Computed values

1. amorphous form of InGaZnO4, O atom (bonded to 1 In, 1 Ga and 1 Zn; 3.94 Å from the defect) at an O vacancy holding two H (charge 0; as one H on metal and a hydroxyl; the missing O was bonded to 3 In; nearest metals In at 2.0 Å, In at 2.1 Å, In at 2.3 Å, Zn at 3.0 Å and Zn at 3.2 Å): r2SCAN (remark: such values missed their lab check; a learned potential made the glass; it may ionize in a larger cell; includes a lasting rearrangement of the glass) NQCC C_Q for ¹⁷O 3.87 MHz, EFG asymmetry parameter η 0.01
2. alpha-quartz SiO2 in P3221, Sn on Si's site next to a vacancy of O, net spin 0 μB at charge 0 and 1 μB at charge -1: HSE06 + one-dimensional multiphonon theory (remark: such values missed their lab check badly, and real capture can be far faster) σn(T = 300 K) for direct multiphonon capture of an electron at a defect of charge 0 6.4e-15 cm², σn(T = 150 K) for direct multiphonon capture of an electron at a defect of charge 0 9.2e-15 cm², σn(T = 450 K) for direct multiphonon capture of an electron at a defect of charge 0 5.1e-15 cm², direct multiphonon rate coefficient for electron capture at T = 300 K into the defect with initial charge q = 0 1.1e-07 cm³/s, local Arrhenius activation energy of the electron-capture cross-section σn at about 300 K, trap charge 0 before capture -0.01 eV